Compound, Symmetry, Functional, Result
Y5SeS5, C2/m, r²SCAN, unscreened free-carrier plasma energy ħω_p 4.31 eV; smallest eigenvalue of the unscreened plasma frequency tensor 3.36 eV; lowest plasmon energy 2.08 eV; above-plasmon transparency window width 1.52 eV; −Re(ε)/Im(ε) at a wavelength of 633 nm 1.0; solar absorptivity of the opaque material 48 %
Ba2RuRhSi2, P-4m2, r2SCAN+rVV10, unscreened free-carrier plasma energy ħω_p 2.46 eV; smallest eigenvalue of the unscreened plasma frequency tensor 2.29 eV; lowest plasmon energy 10.55 eV; solar absorptivity of the opaque material 57 %; luminous transmittance of a 10 nm thick film 48 %; spectral width of the hyperbolic regime 0.00 eV
PtCu2Au2, Cmmm, r²SCAN, unscreened free-carrier plasma energy ħω_p 7.04 eV; smallest eigenvalue of the unscreened plasma frequency tensor 6.86 eV; −Re(ε)/Im(ε) at a wavelength of 633 nm 0.46; solar absorptivity of the opaque material 31 %; luminous transmittance of a 10 nm thick film 28 %; spectral width of the hyperbolic regime 0.00 eV
BaPt5Sn3, Cmcm, r²SCAN, unscreened free-carrier plasma energy ħω_p 3.10 eV; smallest eigenvalue of the unscreened plasma frequency tensor 2.49 eV; lowest plasmon energy 11.85 eV; −Re(ε)/Im(ε) at a wavelength of 633 nm 0.16; solar absorptivity of the opaque material 42 %; luminous transmittance of a 10 nm thick film 29 %
Mg3Au, P6_3/mmc, r²SCAN, unscreened free-carrier plasma energy ħω_p 5.77 eV; smallest eigenvalue of the unscreened plasma frequency tensor 4.75 eV; lowest plasmon energy 9.85 eV; −Re(ε)/Im(ε) at a wavelength of 633 nm 0.50; solar absorptivity of the opaque material 32 %; luminous transmittance of a 10 nm thick film 18 %
Zr4GeP, P4/mcc, r²SCAN, unscreened free-carrier plasma energy ħω_p 3.32 eV; smallest eigenvalue of the unscreened plasma frequency tensor 1.86 eV; lowest plasmon energy 17.73 eV; solar absorptivity of the opaque material 44 %; luminous transmittance of a 10 nm thick film 24 %; spectral width of the hyperbolic regime 0.00 eV
Sm4MgRh, F-43m, r²SCAN, unscreened free-carrier plasma energy ħω_p 1.59 eV; lowest plasmon energy 11.91 eV; −Re(ε)/Im(ε) at a wavelength of 633 nm 0.02; solar absorptivity of the opaque material 40 %; luminous transmittance of a 10 nm thick film 22 %; average interband contribution to Im(ε) in the 800–2500 nm range 46
LaPd8Cu4, I4/mmm, r²SCAN, unscreened free-carrier plasma energy ħω_p 3.77 eV; smallest eigenvalue of the unscreened plasma frequency tensor 3.59 eV; lowest plasmon energy 8.05 eV; −Re(ε)/Im(ε) at a wavelength of 633 nm 0.15; solar absorptivity of the opaque material 41 %; luminous transmittance of a 10 nm thick film 25 %
MgAg12In3, P4/mmm, r²SCAN, unscreened free-carrier plasma energy ħω_p 7.57 eV; smallest eigenvalue of the unscreened plasma frequency tensor 7.16 eV; −Re(ε)/Im(ε) at a wavelength of 633 nm 3.0; solar absorptivity of the opaque material 16 %; luminous transmittance of a 10 nm thick film 41 %; spectral width of the hyperbolic regime 0.00 eV
RuPd, P4/nmm, r²SCAN, unscreened free-carrier plasma energy ħω_p 7.25 eV; smallest eigenvalue of the unscreened plasma frequency tensor 5.19 eV; lowest plasmon energy 9.46 eV; −Re(ε)/Im(ε) at a wavelength of 633 nm 0.78; solar absorptivity of the opaque material 22 %; luminous transmittance of a 10 nm thick film 9 %
La2Ag3InAl4, P-4m2, r²SCAN, unscreened free-carrier plasma energy ħω_p 4.50 eV; smallest eigenvalue of the unscreened plasma frequency tensor 3.40 eV; lowest plasmon energy 12.25 eV; −Re(ε)/Im(ε) at a wavelength of 633 nm 0.00; solar absorptivity of the opaque material 42 %; luminous transmittance of a 10 nm thick film 25 %
Hf3NbO, Pm-3m, r²SCAN, unscreened free-carrier plasma energy ħω_p 4.62 eV; lowest plasmon energy 9.68 eV; −Re(ε)/Im(ε) at a wavelength of 633 nm 0.14; solar absorptivity of the opaque material 40 %; luminous transmittance of a 10 nm thick film 24 %; average interband contribution to Im(ε) in the 800–2500 nm range 36
BaPdZn, P2_13, r²SCAN, unscreened free-carrier plasma energy ħω_p 2.46 eV; lowest plasmon energy 8.23 eV; −Re(ε)/Im(ε) at a wavelength of 633 nm 0.33; solar absorptivity of the opaque material 45 %; luminous transmittance of a 10 nm thick film 37 %; average interband contribution to Im(ε) in the 800–2500 nm range 28
ScHf3C4, P2/c, r²SCAN, unscreened free-carrier plasma energy ħω_p 4.96 eV; smallest eigenvalue of the unscreened plasma frequency tensor 4.86 eV; lowest plasmon energy 15.87 eV; −Re(ε)/Im(ε) at a wavelength of 633 nm 0.23; solar absorptivity of the opaque material 44 %; luminous transmittance of a 10 nm thick film 39 %
Pt2Cu, Cmcm, r²SCAN, unscreened free-carrier plasma energy ħω_p 4.88 eV; smallest eigenvalue of the unscreened plasma frequency tensor 3.87 eV; −Re(ε)/Im(ε) at a wavelength of 633 nm 0.74; solar absorptivity of the opaque material 28 %; luminous transmittance of a 10 nm thick film 17 %; spectral width of the hyperbolic regime 0.00 eV
BaMg2Zn9, R-3m, r²SCAN, unscreened free-carrier plasma energy ħω_p 4.65 eV; smallest eigenvalue of the unscreened plasma frequency tensor 3.89 eV; lowest plasmon energy 11.56 eV; −Re(ε)/Im(ε) at a wavelength of 633 nm 0.40; solar absorptivity of the opaque material 26 %; luminous transmittance of a 10 nm thick film 11 %
GdMg2, Fd-3m, r²SCAN, unscreened free-carrier plasma energy ħω_p 2.51 eV; lowest plasmon energy 11.45 eV; −Re(ε)/Im(ε) at a wavelength of 633 nm 0.58; solar absorptivity of the opaque material 38 %; luminous transmittance of a 10 nm thick film 35 %; average interband contribution to Im(ε) in the 800–2500 nm range 42
Ba2AlGe2, Ibam, r²SCAN, unscreened free-carrier plasma energy ħω_p 2.72 eV; smallest eigenvalue of the unscreened plasma frequency tensor 1.39 eV; lowest plasmon energy 9.31 eV; solar absorptivity of the opaque material 60 %; luminous transmittance of a 10 nm thick film 38 %; spectral width of the hyperbolic regime 0.19 eV
ZrTa3C4, I4/mmm, r²SCAN, unscreened free-carrier plasma energy ħω_p 7.02 eV; smallest eigenvalue of the unscreened plasma frequency tensor 6.23 eV; lowest plasmon energy 22.91 eV; −Re(ε)/Im(ε) at a wavelength of 633 nm 0.86; solar absorptivity of the opaque material 37 %; luminous transmittance of a 10 nm thick film 56 %
SrIrIn6, Pmma, r²SCAN, unscreened free-carrier plasma energy ħω_p 3.64 eV; smallest eigenvalue of the unscreened plasma frequency tensor 3.11 eV; lowest plasmon energy 12.17 eV; −Re(ε)/Im(ε) at a wavelength of 633 nm 0.32; solar absorptivity of the opaque material 36 %; luminous transmittance of a 10 nm thick film 19 %
ScRh2Si, Cmcm, r²SCAN, unscreened free-carrier plasma energy ħω_p 3.88 eV; smallest eigenvalue of the unscreened plasma frequency tensor 3.72 eV; lowest plasmon energy 19.17 eV; solar absorptivity of the opaque material 50 %; luminous transmittance of a 10 nm thick film 26 %; spectral width of the hyperbolic regime 0.00 eV
RuRh5Al6, Immm, r²SCAN, unscreened free-carrier plasma energy ħω_p 4.40 eV; smallest eigenvalue of the unscreened plasma frequency tensor 4.33 eV; lowest plasmon energy 19.96 eV; solar absorptivity of the opaque material 48 %; luminous transmittance of a 10 nm thick film 28 %; spectral width of the hyperbolic regime 0.00 eV
Cu15Si4, I-43d, r²SCAN, unscreened free-carrier plasma energy ħω_p 4.22 eV; −Re(ε)/Im(ε) at a wavelength of 633 nm 0.29; solar absorptivity of the opaque material 34 %; luminous transmittance of a 10 nm thick film 27 %; average interband contribution to Im(ε) in the 800–2500 nm range 52
Y3Ag2In9, Immm, r²SCAN, unscreened free-carrier plasma energy ħω_p 3.74 eV; smallest eigenvalue of the unscreened plasma frequency tensor 2.95 eV; lowest plasmon energy 11.75 eV; −Re(ε)/Im(ε) at a wavelength of 633 nm 0.21; solar absorptivity of the opaque material 36 %; luminous transmittance of a 10 nm thick film 17 %